Relaxed structures from a DFT study of As on Si's site next to Cl on C's site in SiC (P63mc)

They can include metastable forms and reference structures, such as a clean host or a free molecule. Learned potentials proposed many of the starting structures, and made any amorphous part.

A periodic cell (AsC199ClSi199, charge +1, net moment 1 μB), relaxed in DD-r2SCAN (15.1% exact exchange):
400
Lattice="15.3472 0 0 -7.6736 13.291 0 0 0 20.0951" pbc="T T T"
Si 6.138 0 -0.002
Si 9.208 0 -0.002
Si 7.673 2.659 -0.002
Si 7.673 7.975 -0.001
Si -3.071 10.633 -0.001
Si -0.001 10.633 -0.002
Si 3.07 10.633 -0.001
C 6.138 0 1.881
C 9.208 0 1.881
C 1.537 2.657 1.873
C 4.608 2.66 1.874
C 7.673 2.659 1.881
C 10.738 2.66 1.874
C 13.809 2.657 1.873
C -0.001 5.321 1.873
C 3.077 5.321 1.867
C 6.14 5.318 1.881
C 9.206 5.318 1.881
C 12.27 5.321 1.867
C -1.539 7.978 1.874
C 1.538 7.978 1.874
C 4.605 7.976 1.882
C 7.673 7.975 1.883
C 10.741 7.976 1.882
C -3.071 10.633 1.882
C -0.001 10.634 1.881
C 3.07 10.633 1.882
C 6.139 10.631 1.882
C 9.207 10.631 1.882
C -4.604 13.287 1.875
C 4.603 13.287 1.875
C 7.673 13.282 1.867
Si -0.001 1.76 2.486
Si 3.078 1.767 2.493
Si 6.139 1.773 2.507
Si 9.207 1.773 2.507
Si 12.268 1.767 2.493
Si -1.546 4.437 2.486
Si 1.544 4.437 2.486
Si 4.605 4.432 2.503
Si 7.673 4.431 2.508
Si 10.741 4.431 2.503
Si -3.071 7.09 2.504
Si -0.001 7.1 2.493
Si 3.07 7.09 2.504
Si 6.139 7.089 2.51
Si 9.207 7.089 2.51
Si -4.605 9.747 2.509
Si -1.536 9.748 2.507
Si 1.535 9.748 2.507
Si 4.604 9.747 2.509
Si 7.673 9.746 2.51
Si -6.139 12.403 2.504
Si -3.069 12.404 2.507
Si -0.001 12.406 2.508
Si 3.068 12.404 2.507
Si 6.138 12.403 2.504
C -0.001 1.741 4.364
C 3.086 1.763 4.373
C 6.141 1.772 4.398
C 9.205 1.772 4.398
C 12.26 1.763 4.373
C -1.562 4.446 4.364
C 1.561 4.446 4.363
C 4.609 4.43 4.397
C 7.673 4.431 4.401
C 10.737 4.43 4.397
C -3.072 7.092 4.398
C -0.001 7.11 4.371
C 3.071 7.092 4.398
C 6.138 7.089 4.402
C 9.208 7.089 4.402
C -4.605 9.747 4.401
C 4.604 9.747 4.401
C 7.673 9.747 4.402
C -1.536 9.75 4.397
C 1.535 9.75 4.397
C -6.137 12.402 4.4
C -3.068 12.403 4.398
C -0.001 12.407 4.398
C 3.067 12.403 4.398
C 6.136 12.402 4.4
Si 3.073 0 5.009
Si 6.139 0 5.016
Si 9.207 0 5.016
Si 12.273 0 5.009
Si 1.54 2.655 4.956
Si 4.606 2.656 5.009
Si 7.673 2.658 5.016
Si 10.74 2.656 5.009
Si 13.806 2.655 4.956
Si -0.001 5.327 4.956
Si 3.076 5.32 5.005
Si 6.14 5.317 5.018
Si 9.206 5.317 5.018
Si 12.27 5.32 5.006
Si -4.605 7.976 5.02
Si -1.534 7.979 5.011
Si 1.533 7.979 5.011
Si 4.604 7.976 5.02
Si 7.673 7.974 5.02
Si -6.138 10.631 5.019
Si -3.069 10.633 5.017
Si -0.001 10.635 5.015
Si 3.068 10.633 5.017
Si 6.137 10.631 5.019
Si 7.673 13.284 5.007
As -0.001 3.546 6.722
C -0.001 0.004 6.914
C 6.14 0 6.904
C 9.206 0 6.904
C 1.643 2.594 6.878
C 13.703 2.594 6.878
C 4.615 2.655 6.904
C 7.673 2.657 6.904
C 10.731 2.655 6.904
C -3.068 5.312 6.907
C 3.067 5.312 6.907
C 6.139 5.317 6.906
C 9.207 5.317 6.906
C -0.001 5.445 6.877
C -4.604 7.975 6.908
C -1.539 7.986 6.901
C 1.537 7.986 6.901
C 4.603 7.975 6.908
C 7.673 7.975 6.907
C -6.139 10.632 6.907
C -3.068 10.634 6.904
C -0.001 10.638 6.9
C 3.067 10.634 6.904
C 6.138 10.632 6.907
C -4.596 13.282 6.904
C 4.595 13.282 6.904
Si 1.551 0.858 7.533
Si 4.61 0.883 7.53
Si 7.673 0.885 7.531
Si 10.736 0.883 7.53
Si 13.795 0.858 7.533
Si 3.1 3.545 7.532
Si 6.146 3.545 7.528
Si 9.2 3.545 7.528
Si 12.246 3.545 7.532
Si -1.555 6.229 7.536
Si 1.553 6.229 7.536
Si 4.607 6.205 7.534
Si 7.673 6.204 7.533
Si 10.739 6.205 7.534
Si -3.071 8.868 7.535
Si -0.001 8.871 7.529
Si 3.07 8.868 7.535
Si 6.139 8.859 7.534
Si 9.207 8.859 7.534
Si -4.6 11.511 7.529
Si -1.534 11.519 7.531
Si 1.533 11.519 7.531
Si 4.599 11.511 7.529
Si 7.673 11.512 7.534
C 1.545 0.854 9.436
C 4.608 0.883 9.427
C 7.673 0.887 9.425
C 10.738 0.883 9.427
C 13.801 0.855 9.436
C 3.092 3.544 9.435
C 6.147 3.547 9.423
C 9.199 3.547 9.423
C 12.254 3.544 9.435
C -1.583 6.226 9.418
C 1.582 6.226 9.418
C 4.607 6.201 9.428
C 7.673 6.203 9.425
C 10.739 6.201 9.428
C -3.075 8.872 9.427
C -0.001 8.882 9.417
C 3.073 8.872 9.427
C 6.139 8.858 9.426
C 9.207 8.858 9.426
C -4.603 11.508 9.423
C -1.536 11.522 9.425
C 1.535 11.522 9.425
C 4.602 11.508 9.423
C 7.673 11.515 9.428
Cl -0.001 3.546 9.474
Si 7.673 2.656 10.049
Si 6.143 5.321 10.05
Si 9.203 5.321 10.05
Si -4.603 7.979 10.049
Si 4.602 7.979 10.049
Si 7.673 7.974 10.048
Si -3.067 10.632 10.05
Si -0.001 10.643 10.048
Si 3.066 10.632 10.05
Si 6.137 10.625 10.049
Si 9.209 10.625 10.049
Si -1.528 13.287 10.05
Si 1.527 13.287 10.05
Si 4.646 2.649 10.057
Si 10.7 2.649 10.057
Si 3.083 5.328 10.066
Si 12.263 5.328 10.066
Si -1.532 8.008 10.068
Si 1.531 8.008 10.067
Si -4.574 13.253 10.057
Si 4.573 13.253 10.057
Si 7.673 13.267 10.07
Si 1.789 2.504 10.165
Si 13.556 2.504 10.165
Si -0.001 5.88 10.262
C 6.14 0 11.934
C 9.206 0 11.934
C 4.611 2.656 11.939
C 7.673 2.659 11.932
C 10.735 2.656 11.939
C -3.072 5.318 11.94
C 3.071 5.318 11.94
C 6.139 5.316 11.932
C 9.207 5.316 11.932
C 4.606 7.975 11.932
C 7.673 7.974 11.931
C 10.74 7.975 11.932
C -6.139 10.631 11.932
C -3.071 10.637 11.933
C -0.001 10.635 11.934
C 3.07 10.637 11.933
C 6.138 10.631 11.932
C -4.598 13.285 11.939
C 4.597 13.285 11.939
C 7.673 13.284 11.941
C 1.553 2.643 11.965
C 13.793 2.643 11.965
C -0.001 5.313 11.999
C -1.552 7.992 11.951
C 1.551 7.992 11.951
Si -0.001 1.752 12.579
Si 3.102 1.752 12.6
Si 6.147 1.769 12.569
Si 9.199 1.769 12.569
Si 12.244 1.752 12.6
Si -1.547 4.437 12.581
Si 1.546 4.437 12.581
Si 4.611 4.432 12.569
Si 7.673 4.431 12.564
Si 10.735 4.432 12.569
Si -3.075 7.1 12.573
Si -0.001 7.126 12.572
Si 3.074 7.1 12.573
Si 6.14 7.09 12.562
Si 9.206 7.09 12.562
Si -4.602 9.746 12.563
Si 4.601 9.746 12.563
Si 7.673 9.744 12.563
Si -1.54 9.757 12.572
Si 1.538 9.757 12.572
Si -6.134 12.395 12.57
Si -3.062 12.4 12.569
Si -0.001 12.404 12.565
Si 3.061 12.4 12.569
Si 6.133 12.395 12.57
C 6.138 7.089 14.45
C 9.208 7.089 14.45
C 7.673 9.747 14.45
C -0.001 1.772 14.454
C 3.075 1.769 14.468
C 6.14 1.772 14.454
C 9.206 1.772 14.454
C 12.271 1.769 14.468
C -1.538 4.429 14.458
C 1.537 4.429 14.458
C 4.605 4.43 14.454
C 7.673 4.43 14.451
C 10.741 4.43 14.454
C -3.071 7.089 14.457
C -0.001 7.101 14.463
C 3.069 7.089 14.457
C -4.604 9.747 14.451
C 4.603 9.747 14.451
C -1.535 9.753 14.458
C 1.534 9.753 14.458
C -6.138 12.404 14.454
C -3.068 12.405 14.455
C -0.001 12.407 14.453
C 3.067 12.405 14.455
C 6.137 12.404 14.454
Si 6.14 0 15.078
Si 9.206 0 15.078
Si 1.536 2.659 15.082
Si 4.611 2.66 15.082
Si 7.673 2.66 15.077
Si 10.735 2.66 15.082
Si 13.81 2.659 15.082
Si -0.001 5.325 15.075
Si 3.073 5.319 15.079
Si 6.14 5.318 15.074
Si 9.206 5.318 15.074
Si 12.273 5.319 15.079
Si -4.606 7.976 15.075
Si -1.536 7.981 15.08
Si 1.535 7.981 15.08
Si 4.605 7.976 15.075
Si 7.673 7.974 15.073
Si -3.07 10.633 15.077
Si -0.001 10.636 15.079
Si 3.069 10.633 15.077
Si 6.138 10.629 15.074
Si 9.208 10.629 15.074
Si -4.601 13.284 15.083
Si 4.6 13.284 15.083
Si 7.673 13.286 15.078
C -0.001 -0.001 16.955
C 6.139 0 16.957
C 9.207 0 16.957
C -1.536 2.658 16.957
C 1.534 2.658 16.957
C 4.606 2.659 16.959
C 7.673 2.659 16.956
C 10.74 2.659 16.959
C -3.071 5.317 16.957
C -0.001 5.318 16.954
C 3.07 5.317 16.957
C 6.139 5.317 16.954
C 9.207 5.317 16.954
C -4.606 7.976 16.955
C -1.537 7.978 16.959
C 1.536 7.978 16.959
C 4.605 7.976 16.955
C 7.673 7.975 16.954
C -6.139 10.632 16.954
C -3.071 10.634 16.957
C -0.001 10.635 16.959
C 3.07 10.634 16.957
C 6.138 10.632 16.954
C -4.604 13.289 16.959
C 4.603 13.289 16.959
Si 1.535 0.885 17.585
Si 4.605 0.886 17.586
Si 7.673 0.887 17.586
Si 10.741 0.886 17.586
Si 13.811 0.885 17.585
Si -0.001 3.546 17.584
Si 3.071 3.545 17.585
Si 6.14 3.546 17.586
Si 9.206 3.546 17.586
Si 12.276 3.545 17.585
Si -1.536 6.205 17.583
Si 1.535 6.205 17.583
Si 4.606 6.205 17.583
Si 7.673 6.204 17.584
Si 10.74 6.205 17.583
Si -3.072 8.862 17.586
Si -0.001 8.863 17.586
Si 3.071 8.862 17.586
Si 6.139 8.86 17.585
Si 9.207 8.86 17.585
Si -4.605 11.517 17.586
Si -1.536 11.519 17.587
Si 1.534 11.519 17.587
Si 4.604 11.517 17.586
Si 7.673 11.516 17.583
C 1.534 0.885 19.469
C 4.604 0.886 19.472
C 7.673 0.887 19.474
C 10.742 0.886 19.472
C 13.812 0.885 19.469
C -0.001 3.545 19.469
C 3.07 3.545 19.469
C 6.14 3.546 19.472
C 9.206 3.546 19.472
C 12.276 3.545 19.469
C -1.536 6.204 19.469
C 1.535 6.204 19.469
C 4.607 6.205 19.469
C 7.673 6.204 19.472
C 10.739 6.205 19.469
C -3.073 8.862 19.472
C -0.001 8.862 19.473
C 3.071 8.862 19.472
C 6.139 8.861 19.473
C 9.207 8.861 19.473
C -4.606 11.517 19.472
C -1.536 11.519 19.474
C 1.535 11.519 19.474
C 4.604 11.517 19.472
C 7.673 11.515 19.468
Si 1.535 2.658 20.087
Si 4.606 2.66 20.089
Si 10.74 2.66 20.089
Si 13.811 2.658 20.087
Si -0.001 5.319 20.087
Si 3.073 5.32 20.084
Si 6.139 5.318 20.092
Si 9.207 5.318 20.092
Si 12.273 5.32 20.084
Si -4.606 7.976 20.093
Si -1.538 7.977 20.089
Si 1.536 7.977 20.089
Si 4.605 7.976 20.093
Si 6.139 10.632 20.093
Si 9.207 10.632 20.093
Si -4.605 13.289 20.089
Si 4.604 13.289 20.089
Si 7.673 13.286 20.085

A periodic cell (AsC199ClSi199), relaxed in DD-r2SCAN (15.1% exact exchange):
400
Lattice="15.3472 0 0 -7.6736 13.291 0 0 0 20.0951" pbc="T T T"
Si 6.138 0 -0.001
Si 9.208 0 -0.001
Si 7.673 2.659 -0.002
Si 7.673 7.975 -0.001
Si -3.071 10.632 -0.001
Si 0 10.633 -0.002
Si 3.07 10.632 -0.001
Si 6.139 10.631 -0.002
Si 9.207 10.631 -0.002
C 6.138 0 1.881
C 9.208 0 1.881
C 1.537 2.656 1.873
C 4.608 2.66 1.874
C 7.673 2.659 1.881
C 10.739 2.66 1.874
C 13.81 2.656 1.873
C 0 5.32 1.872
C 3.077 5.321 1.866
C 6.14 5.318 1.881
C 9.206 5.318 1.881
C 12.27 5.321 1.866
C -4.606 7.975 1.882
C -1.539 7.978 1.873
C 1.538 7.978 1.873
C 4.606 7.975 1.882
C 7.673 7.974 1.884
C -3.071 10.633 1.882
C 0 10.634 1.881
C 3.07 10.633 1.882
C 6.139 10.631 1.883
C 9.208 10.631 1.883
C -4.604 13.286 1.875
C 4.603 13.286 1.875
C 7.673 13.282 1.868
Si 0 1.76 2.487
Si 3.078 1.767 2.495
Si 6.139 1.772 2.508
Si 9.207 1.772 2.508
Si 12.269 1.767 2.495
Si -1.545 4.437 2.487
Si 1.544 4.437 2.487
Si 4.606 4.431 2.503
Si 7.673 4.431 2.51
Si 10.741 4.431 2.503
Si -3.071 7.09 2.505
Si 0 7.099 2.494
Si 3.07 7.09 2.505
Si 6.139 7.089 2.511
Si 9.208 7.089 2.511
Si -4.604 9.746 2.511
Si -1.536 9.747 2.508
Si 1.535 9.747 2.508
Si 4.604 9.746 2.511
Si 7.673 9.746 2.512
Si -6.139 12.403 2.506
Si -3.069 12.404 2.508
Si 0 12.406 2.508
Si 3.069 12.404 2.508
Si 6.139 12.403 2.506
C 0 1.739 4.364
C 3.085 1.763 4.374
C 6.141 1.772 4.398
C 9.206 1.772 4.398
C 12.262 1.763 4.374
C -1.561 4.445 4.363
C 1.56 4.445 4.363
C 4.61 4.429 4.395
C 7.673 4.431 4.4
C 10.737 4.429 4.395
C -3.072 7.092 4.398
C 0 7.109 4.37
C 3.071 7.092 4.398
C 6.138 7.089 4.402
C 9.208 7.089 4.402
C -4.604 9.746 4.402
C -1.536 9.75 4.396
C 1.535 9.75 4.396
C 4.604 9.746 4.402
C 7.673 9.746 4.403
C -6.137 12.4 4.4
C -3.068 12.403 4.399
C 0 12.408 4.396
C 3.067 12.403 4.399
C 6.136 12.4 4.4
Si 3.073 -0.001 5.012
Si 6.14 0 5.018
Si 9.207 0 5.018
Si 12.274 -0.001 5.012
Si 1.537 2.656 4.961
Si 4.606 2.656 5.011
Si 7.673 2.658 5.018
Si 10.741 2.656 5.011
Si 13.809 2.656 4.961
Si 0 5.327 4.961
Si 3.077 5.318 5.007
Si 6.14 5.316 5.02
Si 9.207 5.316 5.02
Si 12.27 5.318 5.007
Si -4.603 7.975 5.024
Si -1.533 7.978 5.015
Si 1.533 7.978 5.015
Si 4.602 7.975 5.024
Si 7.673 7.974 5.023
Si -6.137 10.63 5.022
Si -3.068 10.631 5.021
Si 0 10.636 5.015
Si 3.067 10.631 5.021
Si 6.137 10.63 5.022
Si 7.673 13.283 5.01
As 0 3.547 6.734
C 0 0.001 6.914
C 6.14 0 6.904
C 9.206 0 6.904
C 1.644 2.592 6.879
C 13.703 2.592 6.879
C 4.615 2.655 6.904
C 7.673 2.657 6.904
C 10.731 2.655 6.904
C 3.069 5.31 6.901
C 6.139 5.316 6.907
C 9.208 5.316 6.907
C 12.278 5.31 6.901
C 0 5.445 6.875
C -4.602 7.974 6.91
C -1.537 7.985 6.901
C 1.536 7.985 6.901
C 4.601 7.974 6.91
C 7.673 7.974 6.908
C -6.138 10.63 6.908
C -3.067 10.632 6.905
C 0 10.641 6.894
C 3.066 10.632 6.905
C 6.138 10.63 6.908
C -4.596 13.28 6.905
C 4.595 13.28 6.905
Si 1.551 0.856 7.537
Si 4.61 0.882 7.532
Si 7.673 0.885 7.533
Si 10.737 0.882 7.532
Si 13.796 0.856 7.537
Si 3.099 3.545 7.536
Si 6.146 3.544 7.531
Si 9.201 3.544 7.531
Si 12.247 3.545 7.536
Si -1.556 6.225 7.545
Si 1.555 6.225 7.545
Si 4.605 6.203 7.537
Si 7.673 6.203 7.536
Si 10.742 6.203 7.537
Si -3.066 8.864 7.548
Si 0 8.874 7.532
Si 3.065 8.864 7.548
Si 6.137 8.856 7.538
Si 9.21 8.856 7.538
Si -4.597 11.508 7.533
Si -1.533 11.518 7.534
Si 1.532 11.518 7.534
Si 4.597 11.508 7.533
Si 7.673 11.51 7.537
C 1.546 0.849 9.436
C 13.8 0.849 9.436
C 4.608 0.883 9.428
C 7.673 0.888 9.426
C 10.739 0.883 9.428
C 3.092 3.541 9.436
C 6.146 3.546 9.425
C 9.2 3.546 9.425
C 12.255 3.541 9.436
C -1.595 6.213 9.408
C 1.594 6.213 9.408
C 4.607 6.199 9.428
C 7.673 6.201 9.426
C 10.739 6.199 9.428
C -3.063 8.867 9.435
C 0 8.907 9.406
C 3.062 8.867 9.435
C 6.137 8.856 9.427
C 9.209 8.856 9.427
C -4.601 11.506 9.425
C -1.537 11.526 9.426
C 1.537 11.526 9.426
C 4.6 11.506 9.425
C 7.673 11.512 9.428
Cl 0 3.541 9.487
Si 7.673 2.656 10.05
Si -4.592 7.978 10.049
Si 4.592 7.978 10.049
Si 7.673 7.973 10.048
Si 0 10.646 10.046
Si 6.135 10.622 10.049
Si 9.212 10.622 10.049
Si 4.641 2.649 10.058
Si 10.706 2.649 10.058
Si -3.076 5.328 10.063
Si 3.076 5.328 10.063
Si 6.141 5.321 10.05
Si 9.206 5.321 10.05
Si -1.489 7.982 10.09
Si 1.488 7.982 10.09
Si -3.063 10.624 10.05
Si 3.062 10.624 10.05
Si -4.574 13.252 10.058
Si -1.53 13.286 10.051
Si 1.529 13.286 10.051
Si 4.574 13.252 10.058
Si 7.673 13.265 10.069
Si 1.78 2.505 10.162
Si 13.567 2.505 10.162
Si 0 5.999 10.31
C 6.141 0.002 11.935
C 9.206 0.002 11.935
C 4.612 2.656 11.94
C 7.673 2.659 11.933
C 10.734 2.656 11.94
C -3.069 5.318 11.941
C 3.069 5.318 11.941
C 6.139 5.315 11.933
C 9.207 5.315 11.933
C 4.61 7.973 11.933
C 7.673 7.973 11.931
C 10.737 7.973 11.933
C -6.138 10.63 11.933
C -3.072 10.642 11.935
C 0 10.637 11.936
C 3.071 10.642 11.935
C 6.138 10.63 11.933
C -4.597 13.285 11.94
C 4.597 13.285 11.94
C 7.673 13.283 11.941
C 1.557 2.638 11.966
C 13.79 2.638 11.966
C 0 5.286 12.008
C -1.574 8.01 11.97
C 1.573 8.01 11.97
Si 0 7.125 12.508
Si 0 1.756 12.576
Si 3.101 1.752 12.595
Si 6.146 1.77 12.568
Si 9.2 1.77 12.568
Si 12.246 1.752 12.595
Si -1.538 4.434 12.578
Si 1.537 4.434 12.578
Si 4.607 4.433 12.567
Si 7.673 4.431 12.563
Si 10.74 4.433 12.567
Si -3.075 7.104 12.574
Si 3.074 7.104 12.574
Si 6.139 7.09 12.559
Si 9.207 7.09 12.559
Si -4.599 9.744 12.561
Si 4.598 9.744 12.561
Si 7.673 9.743 12.561
Si -1.544 9.758 12.576
Si 1.544 9.758 12.576
Si -6.134 12.395 12.568
Si -3.063 12.4 12.567
Si 0 12.403 12.564
Si 3.062 12.4 12.567
Si 6.133 12.395 12.568
C 0 7.104 14.445
C 0 1.772 14.454
C 3.075 1.768 14.467
C 6.14 1.772 14.455
C 9.206 1.772 14.455
C 12.271 1.768 14.467
C -1.54 4.428 14.46
C 1.54 4.428 14.46
C 4.606 4.429 14.454
C 7.673 4.43 14.451
C 10.741 4.429 14.454
C -3.072 7.087 14.46
C 3.071 7.088 14.46
C 6.139 7.089 14.45
C 9.208 7.089 14.45
C -4.603 9.747 14.452
C 4.602 9.747 14.452
C 7.673 9.747 14.45
C -1.534 9.757 14.463
C 1.533 9.757 14.463
C -6.138 12.404 14.454
C -3.068 12.406 14.455
C 0 12.409 14.454
C 3.068 12.406 14.455
C 6.137 12.404 14.454
Si 6.14 0 15.076
Si 9.206 0 15.076
Si -1.537 2.661 15.079
Si 1.537 2.661 15.079
Si 4.61 2.66 15.08
Si 7.673 2.66 15.075
Si 10.736 2.66 15.08
Si 0 5.333 15.062
Si 3.072 5.318 15.078
Si 6.14 5.318 15.072
Si 9.207 5.318 15.072
Si 12.275 5.318 15.078
Si -4.604 7.974 15.073
Si -1.528 7.977 15.069
Si 1.528 7.977 15.069
Si 4.603 7.974 15.073
Si 7.673 7.974 15.071
Si -6.138 10.629 15.072
Si -3.068 10.633 15.077
Si 0 10.638 15.08
Si 3.067 10.633 15.077
Si 6.137 10.629 15.072
Si -4.601 13.285 15.081
Si 4.6 13.285 15.081
Si 7.673 13.288 15.075
C 0 -0.001 16.955
C 6.139 0.001 16.958
C 9.208 0.001 16.958
C -1.535 2.657 16.957
C 1.535 2.657 16.957
C 4.606 2.659 16.959
C 7.673 2.659 16.957
C 10.741 2.659 16.959
C 0 5.319 16.95
C 3.071 5.317 16.958
C 6.14 5.317 16.954
C 9.207 5.317 16.954
C 12.276 5.317 16.958
C -4.606 7.976 16.956
C -1.537 7.978 16.956
C 1.536 7.978 16.956
C 4.606 7.976 16.956
C 7.673 7.975 16.955
C -6.139 10.632 16.955
C -3.071 10.634 16.959
C 0 10.636 16.962
C 3.07 10.634 16.959
C 6.139 10.632 16.955
C -4.604 13.289 16.959
C 4.604 13.289 16.959
Si 1.535 0.885 17.584
Si 4.605 0.886 17.585
Si 7.673 0.887 17.586
Si 10.742 0.886 17.585
Si 13.812 0.885 17.584
Si 0 3.548 17.58
Si 3.07 3.546 17.584
Si 6.14 3.547 17.585
Si 9.207 3.547 17.585
Si 12.276 3.546 17.584
Si -1.534 6.206 17.58
Si 1.534 6.206 17.58
Si 4.606 6.205 17.582
Si 7.673 6.204 17.583
Si 10.741 6.205 17.582
Si -3.07 8.861 17.583
Si 0 8.861 17.583
Si 3.07 8.861 17.583
Si 6.139 8.86 17.584
Si 9.208 8.86 17.584
Si -4.605 11.517 17.586
Si -1.535 11.519 17.587
Si 1.535 11.519 17.587
Si 4.604 11.517 17.586
Si 7.673 11.516 17.582
C 1.534 0.884 19.47
C 4.604 0.886 19.473
C 7.673 0.887 19.474
C 10.743 0.886 19.473
C 13.812 0.884 19.47
C 0 3.545 19.468
C 3.07 3.545 19.47
C 6.14 3.546 19.472
C 9.207 3.546 19.472
C 12.276 3.545 19.47
C -1.536 6.204 19.468
C 1.536 6.204 19.468
C 4.608 6.205 19.469
C 7.673 6.204 19.472
C 10.739 6.205 19.469
C -3.072 8.862 19.472
C 0 8.862 19.472
C 3.072 8.862 19.472
C 6.14 8.861 19.473
C 9.207 8.861 19.473
C -4.606 11.517 19.473
C -1.536 11.519 19.475
C 1.535 11.519 19.475
C 4.605 11.517 19.473
C 7.673 11.515 19.469
Si -1.536 2.658 20.087
Si 1.535 2.658 20.087
Si 4.606 2.659 20.089
Si 10.741 2.659 20.089
Si 0 5.319 20.086
Si 3.073 5.32 20.084
Si 6.14 5.318 20.092
Si 9.207 5.318 20.092
Si 12.274 5.32 20.084
Si -4.606 7.976 20.093
Si -1.537 7.976 20.088
Si 1.536 7.976 20.088
Si 4.605 7.976 20.093
Si -4.605 13.288 20.09
Si 4.604 13.288 20.09
Si 7.673 13.286 20.085
